Calculated properties

Ni adatom on free-standing graphene with a 21.8° tilt grain boundary of pentagon-heptagon pairs; r²SCAN+rVV10 (remark: this method missed its lab check); E_b at the lowest-energy site, relative to the free atom (positive = bound) 1.48 eV; saddle-point energy for passing through, measured from the free-atom limit 2.31 eV; most favourable site energy per Ni atom relative to bulk Ni 3.37 eV; energy relative to bulk Ni at the transition state for passing through 7.16 eV; most favourable site energy, adatom on the perfect sheet taken as zero -0.29 eV; relative energy of the pass-through transition state (zero: adatom on pristine sheet) 3.50 eV
single Sn atom on free-standing monolayer 1H-WS2 with a V_WS3 vacancy complex (one W and three neighbouring S, cut from the upper face); rev-vdW-DF2 on r²SCAN+rVV10 geometries (remark: the same calculation in r2SCAN+rVV10 missed its lab check); E_b at the lowest-energy site, relative to the free atom (positive = bound) 3.25 eV; saddle-point energy for passing through, measured from the free-atom limit -2.26 eV; most favourable site energy, adatom on the perfect sheet taken as zero -2.22 eV; relative energy of the pass-through transition state (zero: adatom on pristine sheet) -1.23 eV
single Nb atom on a freestanding hexagonal-phase SiO2 bilayer, pristine; rev-vdW-DF2 on r²SCAN+rVV10 geometries (remark: the same calculation in r2SCAN+rVV10 missed its lab check); E_b at the lowest-energy site, relative to the free atom (positive = bound) 1.51 eV; saddle-point energy for passing through, measured from the free-atom limit 0.15 eV
Sn single atom on free-standing 1L 1T-PtSe2 with one V_Pt; HSE06+rVV10 on r²SCAN+rVV10 geometries (remark: the same calculation in r2SCAN+rVV10 missed its lab check; the atom pulls one of the sheet's from its place; a much deeper state that heals the lattice may be missing; a lower state that displaces an atom of the sheet isn't counted); E_b at the lowest-energy site, relative to the free atom (positive = bound) 4.09 eV; most favourable site energy, adatom on the perfect sheet taken as zero -2.49 eV